Calculated properties

r²SCAN run on monoclinic Sc4SiSe3 (P2/c) (remark: metallic, and in good metals electrons carry most of the heat) finished: ratio of bulk modulus to shear modulus = 1.53, longitudinal acoustic velocity = 5.86 km/s, sound velocity v_T (shear mode) = 3.46 km/s, Debye-averaged speed of sound = 3.83 km/s, θ_D = 417 K, κ_ph,min = 0.95 W/m·K
r²SCAN run on monoclinic La4Pt3Au5 (Pm) (remark: metallic, and in good metals electrons carry most of the heat) finished: ratio of bulk modulus to shear modulus = 3.66, longitudinal acoustic velocity = 3.21 km/s, sound velocity v_T (shear mode) = 1.44 km/s, Debye-averaged speed of sound = 1.62 km/s, θ_D = 170 K, κ_ph,min = 0.42 W/m·K
r²SCAN run on InVO4-III finished: ratio of bulk modulus to shear modulus = 1.94, longitudinal acoustic velocity = 5.61 km/s, sound velocity v_T (shear mode) = 3.10 km/s, Debye-averaged speed of sound = 3.46 km/s, θ_D = 432 K, κ_ph,min = 1.2 W/m·K
r²SCAN+U+rVV10 run on monoclinic Co(NH3)2Cl2 (C2/m) finished: ratio of bulk modulus to shear modulus = 2.23, longitudinal acoustic velocity = 4.31 km/s, sound velocity v_T (shear mode) = 2.28 km/s, Debye-averaged speed of sound = 2.55 km/s, θ_D = 346 K, κ_ph,min = 1.0 W/m·K
r²SCAN run on Fe7Ga3 (C2/m) (remark: metallic, and in good metals electrons carry most of the heat) finished: ratio of bulk modulus to shear modulus = 3.08, longitudinal acoustic velocity = 5.20 km/s, sound velocity v_T (shear mode) = 2.48 km/s, Debye-averaged speed of sound = 2.78 km/s, θ_D = 359 K, κ_ph,min = 1.1 W/m·K
r²SCAN run on tetragonal Na5Tb4Si4O16F (I-4) finished: ratio of bulk modulus to shear modulus = 2.17, longitudinal acoustic velocity = 6.03 km/s, sound velocity v_T (shear mode) = 3.23 km/s, Debye-averaged speed of sound = 3.60 km/s, θ_D = 467 K, κ_ph,min = 1.3 W/m·K
r²SCAN+rVV10 run on Ba3O2 (I41md) finished: ratio of bulk modulus to shear modulus = 2.86, longitudinal acoustic velocity = 2.67 km/s, sound velocity v_T (shear mode) = 1.31 km/s, Debye-averaged speed of sound = 1.47 km/s, θ_D = 132 K, κ_ph,min = 0.27 W/m·K
r²SCAN run on hexagonal BaCa2In6O12 (P-6) finished: ratio of bulk modulus to shear modulus = 2.24, longitudinal acoustic velocity = 6.02 km/s, sound velocity v_T (shear mode) = 3.18 km/s, Debye-averaged speed of sound = 3.56 km/s, θ_D = 448 K, κ_ph,min = 1.2 W/m·K
r²SCAN run on cubic YMgPdAu (F-43m) (remark: metallic, and in good metals electrons carry most of the heat) finished: ratio of bulk modulus to shear modulus = 5.79, longitudinal acoustic velocity = 3.62 km/s, sound velocity v_T (shear mode) = 1.36 km/s, Debye-averaged speed of sound = 1.54 km/s, θ_D = 170 K, κ_ph,min = 0.48 W/m·K
r²SCAN run on rhombohedral TlLuS2 (R-3m) finished: ratio of bulk modulus to shear modulus = 1.70, longitudinal acoustic velocity = 3.57 km/s, sound velocity v_T (shear mode) = 2.05 km/s, Debye-averaged speed of sound = 2.28 km/s, θ_D = 232 K, κ_ph,min = 0.50 W/m·K
r²SCAN run on trigonal Lu2O2S (P-3m1) finished: ratio of bulk modulus to shear modulus = 1.80, longitudinal acoustic velocity = 5.16 km/s, sound velocity v_T (shear mode) = 2.92 km/s, Debye-averaged speed of sound = 3.25 km/s, θ_D = 389 K, κ_ph,min = 0.99 W/m·K
r²SCAN+rVV10 run on Zr3TiS8 (R-3m) finished: ratio of bulk modulus to shear modulus = 1.90, longitudinal acoustic velocity = 4.21 km/s, sound velocity v_T (shear mode) = 2.34 km/s, Debye-averaged speed of sound = 2.61 km/s, θ_D = 275 K, κ_ph,min = 0.62 W/m·K
r²SCAN run on tetragonal CuMg14AlO16 (P4/mmm) finished: ratio of bulk modulus to shear modulus = 1.38, longitudinal acoustic velocity = 9.25 km/s, sound velocity v_T (shear mode) = 5.61 km/s, Debye-averaged speed of sound = 6.20 km/s, θ_D = 878 K, κ_ph,min = 2.6 W/m·K
r²SCAN+rVV10 run on Sr4AuBi2Sb2 (C2/m) (remark: metallic, and in good metals electrons carry most of the heat) finished: ratio of bulk modulus to shear modulus = 2.63, longitudinal acoustic velocity = 2.86 km/s, sound velocity v_T (shear mode) = 1.44 km/s, Debye-averaged speed of sound = 1.61 km/s, θ_D = 147 K, κ_ph,min = 0.30 W/m·K
r²SCAN run on monoclinic Zr8CO3 (C2/m) (remark: metallic, and in good metals electrons carry most of the heat) finished: ratio of bulk modulus to shear modulus = 1.81, longitudinal acoustic velocity = 6.47 km/s, sound velocity v_T (shear mode) = 3.65 km/s, Debye-averaged speed of sound = 4.06 km/s, θ_D = 476 K, κ_ph,min = 1.2 W/m·K
r²SCAN+rVV10 run on triclinic C6H3CsN2O6 (P-1) finished: ratio of bulk modulus to shear modulus = 2.55, longitudinal acoustic velocity = 3.45 km/s, sound velocity v_T (shear mode) = 1.75 km/s, Debye-averaged speed of sound = 1.96 km/s, θ_D = 259 K, κ_ph,min = 0.76 W/m·K